DFT results

r²SCAN run on hexagonal In2MnFeO6 [P-6m2], Sn_{In}, site fraction 1/6 (remark: not the ground state; doubtful: it includes the strain energy of another functional's geometry) finished: substitutional energy = 0.7 eV
r²SCAN+D4 run on rhombohedral InSbSTe2 [R3m], Br_{Te} (next to 3 Sb), site fraction 1/14 (remark: doubtful: it includes the strain energy of another functional's geometry) finished: substitutional energy = -0.8 eV